MnPTe3 (C2/m) / rev-vdW-DF2 / shortest distance from P to its first shell of neighbours: 2.201 Å / longest distance from P to its first shell of neighbours: 2.201 Å
VCrO$_3$ (R32), (0001)-plane biaxial strain: -1% / GGA-PBE / lattice constant a: 4.874 Å / lattice constant c: 14.24 Å / density: 5.132 g/cm³ / mean distance to the nearest neighbour: 1.962 Å / shortest distance from O to its first shell of neighbours: 1.960 Å / longest distance from O to its first shell of neighbours: 2.045 Å
ZnPbTe$_2$ (I4/mcm), at 1 gigapascals / optB88-vdW / computed band gap: 0.00 eV
AlSc$_5$N$_6$ (C2/m), uniaxially strained by +1.5% along [100] / PET-OMAD-S+D3(BJ) (machine-learned potential) / energy relative to the unstrained cell: 2.899 meV/atom / uniaxial stress, positive in tension: 5.956 GPa
Mo$_3$WS$_6$Se$_2$ (Pm) / DFT-LDA / computed band gap: 0.80 eV
L12 Ni$_3$Cu, at 2 gigapascals / GGA-PBEsol (remark: doubtful) / net magnetic moment: 0.36 μB per atom
cubic cesium lead bromide, +3% equibiaxial strain in (111), other strain components zero / HSE06@PBE / computed band gap: 2.17 eV
AlBiO3 (Pm-3m), on the lattice of TiBiO3 / DFT-LDA / computed band gap: 1.06 eV